Q: What does LAK on r²SCAN geometries give for an O atom (bonded to 2 In and 2 Zn; 3.12 Å from the defect) at interstitial H (charge -1; as H on metal; nearest metals Zn at 1.7 Å, In at 2.1 Å, In at 2.2 Å, In at 3.0 Å and In at 3.0 Å) in amorphous indium-zinc oxide (2:1 In:Zn) (remark: such values missed their lab check; a learned potential made the glass; usually not the lowest form at this charge)?
A: The C_Q(¹⁷O) is -3.09 MHz.

Task: estimate the PBEsol (partly with r²SCAN force constants) + T-matrix and Boltzmann transport result for a substitutional magnesium impurity at the hafnium site in monoclinic HfO₂ [P2₁/c, no. 14] (charge state +1, 1 unpaired electron, free-carrier scattering neglected, defect concentration 1×10²⁰ cm⁻³, directionally averaged) (remark: the same calculation in r2SCAN missed its lab check on dopants that give free carriers; the defect's scattering is probably a little low; leaves out scattering by the defect's spin or reorientation; the host's anharmonic force constants fit less well than usual; rough, as a distortion around the defect is nearly unstable).
Answer: κ_L at 200 K 10.7 W/mK, κ_L at 400 K 6.56 W/mK and κ_L at 600 K 4.90 W/mK

Q: What does r²SCAN+rVV10 give for the reaction Si-CH3 + H2S → Si-SH + CH4 of one molecule with one Si-CH3 bond in amorphous SiC:H with a hydrogen content of 42 at.% (simulation cell Si₄₀C₄₄H₆₀) (at one 1.89 Å bond picked for a low product, with the attacked Si bonded to 4 C, and the leaving C to 3 H and 1 Si at angles of 104°, 109° and 122° to the bond, in the product) (remark: the glass is a bond-switching model)?
A: The Bader charge on the attacked Si atom is 2.74 e and the Bader charge of the molecule-derived S is -0.64 e.

Q: What does r²SCAN molecular dynamics give for the recoil ejection of Al from the surface of (111) surface of aluminum, initially bare, with 3.6 oxygen atoms added per square nanometer (0 K, 0.83 nm² cell, one trajectory: Al kicked outward along the normal with 6.779 eV, 6 Al-Al and 2 Al-O bonds to the surface, 0.61 Å below the topmost atom)?
A: The potential energy change at 7.82 fs is 0.33 eV, the potential energy change at 15.87 fs is 0.62 eV, the potential energy change at 22.83 fs is 1.26 eV, the potential energy change at 31.91 fs is 2.27 eV, the potential energy change at 42.25 fs is 3.08 eV and the potential energy change at 52.24 fs is 3.81 eV.

Task: estimate the rev-vdW-DF2 result for Ir(EtCp)(cod) adsorbed on Ir(211) precovered with 5.5 H per nm² (1.82 nm² cell, cod: 1,5-cyclooctadiene) (remark: an adsorbate's ring lies on the surface, and has nearly left its metal).
Answer: shortest bond from adsorbate Ir to surface Ir 2.70 Å, shortest C–Ir bond length between adsorbate and surface 2.07 Å, maximum C-C bond length within the adsorbate 1.54 Å and longest Ir–C bond in the adsorbed species 2.22 Å

Task: estimate the ωB97M-V/SMD//B3LYP-D4 result for HF₂⁻-mediated Si–O bond scission in the SiO₂ model cluster SiF₃-OSi(OH)₃ in water (2 extra explicit H2O, [etchant] = 1 M, associative pathway) (remark: this method missed its lab check).
Answer: gas-phase electronic contribution to the activation free energy at 25 °C 107.3 kJ/mol, implicit solvation term in ΔG‡ (25 °C) -84.8 kJ/mol, zero-point component ΔE_ZPE of the Gibbs activation energy at 25 °C -1.0 kJ/mol, thermal enthalpy contribution to the Gibbs free energy of activation at 25 °C -3.1 kJ/mol and entropic contribution (−TΔS‡) to the Gibbs free energy of activation at 25 °C 7.3 kJ/mol

Q: What does HSE06 give for a substitutional sulfur impurity at the oxygen site next to a substitutional zirconium impurity at the silicon site in quartz (SiO₂) [P3₂21, no. 154] (total spin moment of 0 μB in the +2 charge state and 1 μB in the +1 charge state, with a metastable structure in the +2 charge state) (remark: it has rearranged away from the named sites)?
A: The ΔQ in the one-dimensional configuration coordinate diagram (+2/+1) is 7.41 amu^½ Å and the maximum ionic displacement between the +2 and +1 charge states is 0.69 Å.

Q: What does r²SCAN+rVV10 give for the ligand transfer F* + MoO2Cl2 → Cl* + MoO2FCl, which hands Cl to a top Zn atom (originally bonded to 4 F and 1 O) on surface-fluorinated wurtzite ZnO(101̄0), θ(F) = 11.9 nm⁻² (1.34 nm² surface cell) (remark: other bonds change too; the surface is metastable, as it has a lower form)?
A: The zero-point energy contribution to the activation energy from the adsorbed state is -0.02 eV, the ZPE correction to the transition-state energy (vs. separated reactants) is 0.02 eV, the ΔZPE of adsorption before reaction is 0.04 eV and the zero-point correction to ΔE_r, non-interacting reactants to non-interacting products is 0.00 eV.

Task: estimate the G0W0@ωB97X-D3(BJ)//ωB97X-D3(BJ) result for gaseous InMe(OAc) (name: (acetato)(methyl)indium) (remark: not checked against measurements).
Answer: IE of occupied level 7, numbered from the top with degenerate levels merged 13.1 eV, IE of occupied level 8, numbered from the top with degenerate levels merged 13.7 eV, IE of occupied level 9, numbered from the top with degenerate levels merged 14.2 eV, IE of occupied level 10, numbered from the top with degenerate levels merged 14.4 eV, IE of occupied level 11, numbered from the top with degenerate levels merged 15.9 eV and IE of occupied level 12, numbered from the top with degenerate levels merged 16.0 eV

Q: What does r²SCAN+rVV10 give for Ca-doped tetragonal (P42/nmc) ZrO₂ with Ca on 6.25% of cation sites and compensating vacancies on 3.12% of O sites (Zr₃₀Ca₂O₆₂ SQS supercell, one configuration, matched to the polar phase's (111) plane at 0% biaxial strain, own lowest-energy orientation)?
A: The crystal volume per cation-sublattice site is 33.81 Å3 and the in-plane film stress, averaged over the two in-plane directions (tensile > 0) is 0.8 GPa.

Task: estimate the rev-vdW-DF2 result for an ordered monolayer of the alkene C12H7F17 (Si-H* + R-CH=CH2 → Si-CH2CH2R*, R = 1H,1H,2H,2H-perfluorodecyl) on Si(110):H (1 H per topmost Si) (packing density 2.39 molecules/nm², 1 per supercell) (remark: this kind of calculation missed its lab check; such tilts were far too large).
Answer: tail-group tilt (from surface normal) 55 degrees

Q: What does PBEsol give for Mn at the Σ5 twist boundary on the (001) plane of bcc Mo (substitutional at Mo site, 1.01 solute atoms/nm²) (remark: the functionals differ on the solute's moment)?
A: The μ(Mn solute) is 1.28 μB.

Task: estimate the r²SCAN-D4//ωB97X-D3(BJ) result for the gas-phase reaction MoH2Cp2 + SiCl(OSiH3)3 → MoHCp2Cl + SiH(OSiH3)3 (second reactant: a molecular model of a chloride; surface modeled: silica) (remark: not checked against measurements).
Answer: enthalpy change from reactants to products at 298 K 45.2 kJ/mol

Task: estimate the PBEsol result for migration of the oxygen interstitial in zincblende ZnTe (path: the lowest for long-range travel, charge -2) (remark: not checked against measurements).
Answer: migration barrier 1.57 eV, migration volume (positive if pressure raises the barrier) -12.2 Å3, rate of change of the diffusion barrier with equibiaxial tensile strain in the (001) plane, lowest value over orientations 20 meV/%, rate of change of the diffusion barrier with equibiaxial tensile strain in the (001) plane, highest value over orientations 61 meV/%, minimum strain derivative of the migration barrier over orientations, uniaxial stress along [110] (tensile strain positive) -44 meV/% and upper limit over orientations of the slope of hopping barrier versus tensile strain, uniaxial loading along [110] 64 meV/%

Task: estimate the r2SCAN result for polar orthorhombic (Pca21) ZrO2 (clamped to the polar phase's (011) plane at +3% biaxial strain, in its own lowest orientation) (remark: not checked against measurements).
Answer: shortest lattice parameter of the pseudocubic cell 5.088 Å, pseudocubic lattice parameter b_pc, with a_pc ≤ b_pc ≤ c_pc 5.131 Å and maximum pseudocubic lattice parameter 5.445 Å

Q: What does HSE06 give for N_O point defect close to the interface of amorphous HfO₂ on amorphous In₃GaZn₂O₈ (z = 2.6 Å into a-In₃GaZn₂O₈ (z = 0 at interface 1), bonding neighbors: 3 In, 1 Zn) (remark: one site in one model; a metastable level; the glass itself may hold the carrier; includes a wider rearrangement of the stack; not converged with the cell's size; its depth differs with its charge; this method missed its lab check; includes rebonding)?
A: The Franck–Condon (vertical) transition level from charge +2 to +3, above E_v of a-In₃GaZn₂O₈ is -0.21 eV, the E_rel (q: +2 → +3, after the vertical transition) is 2.41 eV and the ΔQ = (Σ m_i ΔR_i²)^½ between charge states +3 and +2 is 27.6 amu^½ Å.

Task: estimate the PBEsol on HSE06 geometries result for a substitutional carbon impurity at the nitrogen site next to antisite nitrogen on the oxygen sublattice in sinoite (Si₂N₂O) (charge -1, spin 1/2, about C1 symmetry, nucleus: Si with 1 O at 1.63 Å, 2 N at 1.73 Å and 1 C at 1.79 Å, 1.79 Å from the atom with the most spin).
Answer: Voronoi atomic spin population ρ 0.021 electrons

Task: estimate the HSE06 on r²SCAN geometries result for an O atom (bonded to 4 In; 3.23 Å from the defect) at an O vacancy (charge +2; the missing O was bonded to 3 In; nearest metals In at 2.3 Å, In at 2.5 Å, In at 3.0 Å, In at 3.6 Å and In at 3.7 Å) in amorphous indium-zinc oxide (5:1 In:Zn) (remark: such values missed their lab check; a learned potential made the glass; includes a lasting rearrangement of the glass).
Answer: C_Q(¹⁷O) 1.89 MHz

Task: estimate the ωB97M-V/SMD//B3LYP-D4 with 12 explicit outer waters result for the formation of [Bi(CH₃N₅)₂(OH)₂(H₂O)₂]⁺ from [Bi(CH₃N₅)(OH)(H₂O)₄]²⁺ and CH₂N₅⁻ with release of H₂O in aqueous solution (ligand, in any protonation state: 5-aminotetrazolate) (remark: this method missed its lab check; the method's mean absolute error on like measurements is 2.5 log units).
Answer: log₁₀ K_bind (25 °C) 2.0 and ΔG° of reaction at 25 °C -11.7 kJ/mol

Q: What does r²SCAN+rVV10//rev-vdW-DF2 give for AlCpCl2* → AlCpCl* + Cl* on the Al/Rh-terminated RhAl(110) surface (remark: the same calculation in rev-vdW-DF2 missed its lab check; an adsorbate's ring lies on the surface, and has nearly left its metal)?
A: The forward activation barrier from the adsorbed reactant is 0.22 eV.

Task: estimate the ωB97M-V/SMD//B3LYP-D4 result for the second intermediate in the aqueous cleavage of the Ge-O bond of Ge(OH)3-OGe(OH)3 (a cluster model of GeO2) by HF (1 further explicit water, etchant at 1 mol/L, associative path; at this point: adduct).
Answer: Wiberg index of the scissile Ge–O bond to the leaving group 0.71, q_IAO(central Ge) 1.78 e, partial charge on the leaving oxygen from intrinsic atomic orbital analysis -0.94 e and Wiberg bond order (WBO) of the new germanium–fluorine bond 0.53

Task: estimate the HSE06 result for a substitutional zinc impurity at the aluminum site next to a substitutional zinc impurity at the aluminum site in alpha-Al₂O₃ (charge 0, spin 1, about Ci symmetry, nucleus: O with 2 Al at 1.85 to 1.94 Å and 2 Zn at 1.98 to 2.16 Å, with the most spin, mean of 2 alike) (remark: HSE06, which gave the structure, may spread the hole too far).
Answer: ¹⁷O HFC principal value A_ii (lowest in magnitude) 27.3 MHz, ¹⁷O HFC principal value A_ii (second largest in magnitude) 28.5 MHz, ¹⁷O A-tensor eigenvalue of largest magnitude -116 MHz and core spin-polarisation contribution to A_iso(¹⁷O) 40.8 MHz

Task: estimate the RPBE//rev-vdW-DF2 result for the reaction AlClI3* → AlI3* + Cl* on Al-terminated NiAl(100) (remark: an adsorbate has partly split).
Answer: forward activation barrier from the adsorbed reactant 0.18 eV

Task: estimate the PBEsol on HSE06 geometries result for Be on Al's site next to Sc on Al's site in wurtzite AlN [P63mc] (charge +1, spin 1, about C1 symmetry, nucleus: Al with 4 N at 1.87 to 1.90 Å, 1.89 Å from the atom with the most spin) (remark: not a gapped ground state in this method).
Answer: ²⁷Al C_Q 4.59 MHz and Voronoi atomic spin population ρ 0.001 electrons

Q: What does r2SCAN give for interfacial Cu replacing Si in the CSL-matched B20 CoSi(001)/TaN(0001) interface with Ta-terminated WC-type TaN (most favorable segregation site, 1 solute per 1.54 nm², supercell with 8:21 surface cells, rotation angle 0°, in-plane strains in TaN of -0.5% and -1.5%) (remark: an idealized interface, with no sites tried inside the TaN; r2SCAN probably overstates its magnetism; the host has moments that may be an artifact; the interface was relaxed in a higher electronic state)?
A: The distance from the Cu solute to the nearest Co atom is 2.40 Å, the distance from the Cu solute to the nearest Si atom is 2.47 Å, the distance from the Cu solute to the nearest Ta atom is 2.72 Å, the Bader charge of solute Cu is -0.16 e and the atomic volume of the Cu solute (Voronoi) is 13.1 Å3.

Q: What does LC-ωPBE-D3(BJ)/SMD//B3LYP-D4 give for the aqueous cleavage of the Si-O bond of Si(OSiH3)2(O⁻)-OSiH3 (a cluster model of SiO2 in an alkali) by HF2⁻ (3 extra explicit H2O, [etchant] = 1 M, associative pathway) (remark: this method missed its lab check; the change with temperature is unreliable; continuum solvation is poor at so high a charge)?
A: The log10(k_Eyring/s⁻¹) per bond at 80 °C with 1 mol/L etchant is 3.4.

Task: estimate the TASK result for a Ga vacancy near the interface of HfO2 on GaN(0001) (4.2 Å into the GaN from interface 2, the N face, (000-1), of GaN against HfO2, at a site bonded to 4 N) (remark: one site in one model; the same calculation in HSE06 missed its lab check).
Answer: E_t − E_v (-1/-2), GaN 1.10 eV and E_t − E_v (-2/-3), GaN 1.50 eV

Q: What does r2SCAN give for interstitially incorporated Ga in amorphous ZrO₂ (q = +3, cell-to-cell mean) (remark: not checked against measurements; a learned potential made the glass)?
A: The ΔE‡ for 10 Å migration from the lowest-energy site is 3.62 eV.

Task: estimate the DD-RSH-CAM result for Pb on Al's site in Al4Sb3As [P-43m] (an ordered alloy) (remark: this method missed its lab check on levels).
Answer: ZPL energy for hole capture by the 0 charge state 1.06 eV, reorganization energy for hole capture by the q = 0 defect 0.15 eV, average vibrational quantum for hole capture by a center of charge 0 24 meV, Huang–Rhys factor (lower bound) for hole capture in the 0 charge state 6.3, classical activation energy for non-radiative capture of a hole by the defect with charge 0 1.37 eV and emission peak energy for radiative hole capture in charge state 0 0.91 eV

Q: What does collision-limit rate theory on PW6B95-D3(BJ)//ωB97X-D3(BJ) give for the ligand-exchange pathway from ScH₂Cl + SiH₄ to ScH₃ + SiH₃Cl in the gas phase (remark: not checked against measurements; no saddle was found, and the real rate may be far lower)?
A: The log10 of an upper limit on the rate constant (cm³ molecule⁻¹ s⁻¹) at 100 °C in the high-pressure limit is -30.1, the log10 of an upper limit on the rate constant (cm³ molecule⁻¹ s⁻¹) at 200 °C in the high-pressure limit is -25.6, the log10 of an upper limit on the rate constant (cm³ molecule⁻¹ s⁻¹) at 300 °C in the high-pressure limit is -22.8 and the log10 of an upper limit on the rate constant (cm³ molecule⁻¹ s⁻¹) at 400 °C in the high-pressure limit is -20.7.

Q: What does r2SCAN give for ZnS [F4̄3m, no. 216] (tensile axis ∥ [100], all other σ_ij = 0)?
A: The true stress at 15% tensile strain is 11.4 GPa, the true stress at 17.5% tensile strain is 13.6 GPa, the true stress at 20% tensile strain is 15.8 GPa, the true stress at 22.5% tensile strain is 18.0 GPa, the true stress at 25% tensile strain is 20.1 GPa and the true stress at 27.5% tensile strain is 22.1 GPa.

Q: What does PBE0-D3(BJ) on r²SCAN+rVV10 geometries give for the reaction Si-Si + H2S → Si-SH + H-Si of one molecule with one Si-Si bond in H₁₂Si₁₀₈ model of a-Si:H with 10% H (at one 2.45 Å bond picked for a low product, with the attacked Si bonded to 1 H and 3 Si, and the leaving Si to 4 Si at angles of 109°, 119° and 122° to the bond) (remark: not checked against measurements; a learned potential made the glass; some cells of the glass have a lower form)?
A: The pre-reaction complex (PRC) formation energy from the free gas molecule and the empty glass host is -0.58 eV.